Calculated properties

## α-cristobalite SiO2(101) surface with 4.9 single silanol groups/nm², reaction O-Zr(NEtMe)3* + H → O-Zr(NEtMe)2(NMeCHMe)* + H2 (hydrogen abstraction by a radical; following O-H* + Zr(NEtMe)4 → O-Zr(NEtMe)3* + HNEtMe; the grafted Zr is bonded to one O and one OH of the surface), computational cell spanning 1.63 nm^2
RPBE//r2SCAN+rVV10 results
remark: not checked against measurements; no other adsorption site was searched
E_ads before reaction (negative = bound): -0.03 eV

## bare wurtzite ZnO(10-10), reaction SiH3(NiPr2) → SiH3* + NiPr2* (dissociative adsorption), 1.34 nm² cell
r2SCAN+rVV10 results
remark: not checked against measurements
reactant adsorption energy (negative if bound): -1.22 eV

## (2×1) phase of H-covered Ge(001), reaction Si2H6(g) + H* → SiH3* + SiH4(g) (exchange with a surface group; the molecule's Si atom gives one of its own H atoms to the leaving group, and takes the surface's) at a surface Sn atom next to Ge, 2.56 nm² simulation cell
ωB97M-V//r2SCAN+rVV10 with a CCSD(T) cluster correction results
remark: not checked against measurements
reactant adsorption energy (negative if bound): -0.46 eV
reaction energy ΔE, separated reactants → separated products: -0.52 eV
energy of reaction from isolated reactants to adsorbed products, before any product desorbs: -0.75 eV
desorption energy of the gaseous product: 0.23 eV

## hydroxylated m-HfO2(-111) slab carrying 2.3 terminal OH and 2.3 bridging OH groups per square nanometre, reaction O-H* + GeBr4 → O-GeBr3* + HBr (first ligand exchange), computational cell spanning 1.31 nm^2
rev-vdW-DF2//r2SCAN+rVV10 results
remark: not checked against measurements; other bonds change too
E_ads before reaction (negative = bound): -0.98 eV
overall reaction energy ΔE (isolated reactants → isolated products): -0.20 eV
E(adsorbed products before desorption) − E(separated reactants): -0.64 eV
desorption energy of the gas-phase product: 0.44 eV

## ScF3(100) at its fivefold site, ligand transfer F* + Si(CH3)3(NMe2) → NMe2* + SiF(CH3)3, which hands NMe2 to a top Sc atom (originally bonded to 5 F), 1.62 nm² cell
HSE06-D3(BJ)//r2SCAN+rVV10 results
remark: not checked against measurements
reactant adsorption energy before reaction (negative means binding): -1.66 eV
energy of reaction from the isolated reactants to the adsorbed products, without desorption: -0.45 eV
net reaction energy including product desorption, relative to the separated reactants, for the lowest-energy surface form found: 0.14 eV

## bare tetragonal SrTiO3(001), TiO2-ended, etch step CHF3(g) → CHF2 (on 1 O and 1 Ti) + F (on 1 Ti) (CHF3 breaking its C-F bond), 1.21 nm² cell
rev-vdW-DF2//r2SCAN+rVV10 results
remark: not checked against measurements
reactant adsorption energy before reaction (negative means binding): -0.46 eV
energy change from the separated reactants to the product: -2.10 eV

## otherwise clean GaAs(001)-c(4×4)α, reaction PH3(g) + Cl* → PH2* + HCl(g) (exchange with a surface group; the molecule's H atom bonds to the surface group's Cl atom, and the rest of the molecule stays on the surface) at a surface Ga atom, H adsorbed on an adjacent As atom, dimer at the centre of its block, A = 1.28 nm²
HSE06-D3(BJ)//r2SCAN+rVV10 results
remark: not checked against measurements
reactant adsorption energy (negative if bound): -0.94 eV
reaction energy ΔE, separated reactants → separated products: 0.56 eV
energy of reaction from isolated reactants to adsorbed products, before any product desorbs: 0.67 eV

## α-AlF3(01-12) at its sixfold site, ligand transfer F* + HBr → Br* + HF, which hands Br to a top Al atom (originally bonded to 6 F), 1.92 nm² cell
rev-vdW-DF2//r2SCAN+rVV10 results
remark: not checked against measurements
reactant adsorption energy before reaction (negative means binding): -0.84 eV
overall reaction energy, separated reactants to separated products: 0.38 eV
energy of reaction from the isolated reactants to the adsorbed products, without desorption: -0.98 eV
product desorption energy: 1.36 eV

## Si(100)-(2×1):H (one H per dimer atom), reaction Si-H* + InEt3 → Si-InEt2* + C2H6 (ligand exchange on a hydrogen-ended surface), computational cell spanning 1.18 nm^2
r2SCAN+rVV10 results
remark: not checked against measurements
E_ads before reaction (negative = bound): -0.70 eV
overall reaction energy ΔE (isolated reactants → isolated products): -1.34 eV
ΔE_rxn (separated reactants → separated products, best site found): -1.45 eV
E(adsorbed products before desorption) − E(separated reactants): -1.69 eV
desorption energy of the gas-phase product: 0.36 eV

## β-Si3N4(0001) with 6.0 OH and 6.0 NH per nm², etch step (*N)2Si(OH)2 + H2O(g) → (*N)Si(OH)3 + *NH (H2O breaking the Si-N back bond; once the site has reacted with 1 H2O; the site also has a dative bond to *NH2), 1.50 nm² cell
rev-vdW-DF2//r2SCAN+rVV10 results
remark: not checked against measurements; the surface is metastable, as it has a lower form
E_ads of the reactant (negative if bound): -0.72 eV

## bare Ge(100), with buckled dimers (p(2×2)), reaction NH3 → NH2* + H* (dissociative adsorption), 1.28 nm² simulation cell
HSE06-D3(BJ)//r2SCAN+rVV10 results
remark: not checked against measurements
reactant adsorption energy (negative if bound): -1.19 eV
energy change on going from the separated reactants to the product: -0.70 eV
reaction energy at the most stable site found, from separated reactants to product: -0.97 eV

## clean (2×2)-reconstructed InAs(111)B surface, reaction Zn(C2H5)2(g) → ZnC2H5* + C2H5* (dissociative adsorption) at two atoms of one trimer (bare As and bare As), 1.92 nm² simulation cell
rev-vdW-DF2//r2SCAN+rVV10 results
remark: not checked against measurements
reactant adsorption energy (negative if bound): -0.50 eV
energy change on going from the separated reactants to the product: -1.03 eV

## fluorinated α-Al2O3(0001), with 15.3 F per nm², ligand transfer F* + SiH2Cl2 → Cl* + SiH2FCl, which hands Cl to a top Al atom (originally bonded to 3 O and 3 F), 1.37 nm² cell
HSE06-D3(BJ)//r2SCAN+rVV10 results
remark: not checked against measurements
reactant adsorption energy before reaction (negative means binding): -0.38 eV
net reaction energy including product desorption, relative to the separated reactants, for the lowest-energy surface form found: 0.59 eV

## pristine monoclinic ZrO2(-111), etch step *ZrF + HF(g) → *ZrF-F + H (on 1 O), where F is shared with Zr (HF splitting its H-F bond; once the site has reacted with 1 HF), in-plane supercell area: 1.33 nm2
rev-vdW-DF2//r2SCAN+rVV10 results
remark: not checked against measurements
reactant adsorption energy before reaction (negative means binding): -1.08 eV
energy change from the separated reactants to the product: -1.28 eV

## clean (110) surface of NiAl, etch step CH3Cl(g) → CH3 (on 1 Al) + Cl (on 1 Al and 2 Ni) (CH3Cl breaking its C-Cl bond), in-plane supercell area: 0.92 nm2
RPBE//r2SCAN+rVV10 results
remark: not checked against measurements
reactant adsorption energy before reaction (negative means binding): 0.12 eV
energy change from the separated reactants to the product: -0.22 eV
reaction energy ΔE for the same dissociation step (most stable product found relative to the isolated reactants, possibly bonded differently than in the equation): -0.20 eV

## amorphous InGaZnO4 with a surface OH density of 6.9 nm⁻², reaction O-H* + Zr(NMe2)4 → O-Zr(NMe2)3* + HNMe2 (first ligand exchange), computational cell spanning 1.16 nm^2
HSE06-D3(BJ)//r2SCAN+rVV10 results
remark: not checked against measurements; crowded by its periodic images; one patch of a glass that a learned potential made
E_ads before reaction (negative = bound): -2.71 eV

## otherwise H-covered Si(001)-2×1, with its top three layers of Ge, reaction B2H6(g) → BH3* + BH3(g) (dissociative adsorption) at the two atoms of one dimer (bare Ge and bare Ge), 2.36 nm² simulation cell
r2SCAN+rVV10 results
remark: not checked against measurements
reactant adsorption energy (negative if bound): -0.31 eV
reaction energy ΔE, separated reactants → separated products: 1.05 eV
reaction energy ΔE, separated reactants → separated products, at the most favorable site found: 0.64 eV

## adsorbate-free hexagonal La2O3(0001) surface, ligand transfer O* + Hacac → O-H* + acac*, which hands acac to a top La atom (originally bonded to 6 O), in-plane supercell area: 1.20 nm2
r2SCAN+rVV10 results
remark: not checked against measurements
reactant adsorption energy before reaction (negative means binding): -1.09 eV
energy change from the separated reactants to the product: -1.85 eV

## TiO2(101) (anatase), bare, reaction N2H4 → NHNH2* + H* (dissociative adsorption), computational cell spanning 1.16 nm^2
HSE06-D3(BJ)//r2SCAN+rVV10 results
remark: not checked against measurements
E_ads before reaction (negative = bound): -1.43 eV
relative energy of the product (non-interacting reactants taken as zero): -0.45 eV
reaction energy from the separated reactants to the product, at the best site found: -0.64 eV

## clean GaN(10-10), reaction GeH4(g) → GeH3* + H* (dissociative adsorption; GeH3 goes to the N atom and H to the Ga atom) at two top atoms that face each other across a trough (bare Ga and bare N), 1.32 nm² cell
ωB97M-V//r2SCAN+rVV10 results
remark: not checked against measurements
reactant adsorption energy (negative if bound): -0.47 eV
energy change on going from the separated reactants to the product: -1.44 eV
reaction energy at the most stable site found, from separated reactants to product: -1.83 eV

## clean Ir(111), reaction Cu(acac)2 → Cu(acac)* + acac* (dissociative adsorption), 1.02 nm² simulation cell
RPBE//r2SCAN+rVV10 results
remark: not checked against measurements; a bond of the adsorbed molecule has already changed
reactant adsorption energy (negative if bound): 0.55 eV

## amorphous Si2N2O with NH2, OH and NH surface densities of 1.7, 3.4 and 3.4 nm⁻², respectively, etch step (*NH)(*O)Si(OH)2 + H2O(g) → (*NH)Si(OH)3 + *OH (H2O breaking the Si-O back bond, with a neighbouring group of the surface as the proton's relay; once the site has reacted with 1 H2O), Si site with initial Si-O bond lengths of 1.62, 1.63 and 1.66 Å and Si-N of 1.71 Å, cleavage of the 1.66 Å bond, 1.18 nm² surface cell
HSE06-D3(BJ)//r2SCAN+rVV10 results
remark: not checked against measurements; one patch of a glass that a learned potential made; one site of one small amorphous model; the surface is metastable, as it has a lower form
E_ads of the reactant (negative if bound): -0.73 eV
reaction energy from separated reactants to product at the most favorable site found: -0.16 eV

## (0001) LaF3, ligand transfer F* + SiBr(CH3)3 → Br* + SiF(CH3)3, which hands Br to a top La atom (originally bonded to 9 F), in-plane supercell area: 1.33 nm2
ωB97M-V//r2SCAN+rVV10 results
remark: not checked against measurements
reactant adsorption energy before reaction (negative means binding): -0.66 eV
overall reaction energy, separated reactants to separated products: -0.70 eV
energy of reaction from the isolated reactants to the adsorbed products, without desorption: -0.39 eV

## F-terminated diamond(100)-(2×1) with one F per dimer atom, etch step (*C)2CF2 + H(g) → (*C)CHF2 + *C• (H• breaking the C-C back bond; once the site has reacted with 1 F2), in-plane supercell area: 1.01 nm2
r2SCAN+rVV10 results
remark: not checked against measurements
reactant adsorption energy before reaction (negative means binding): -0.05 eV
energy change from the separated reactants to the product: -2.26 eV
reaction energy from the separated reactants to the product, at the best site found: -2.94 eV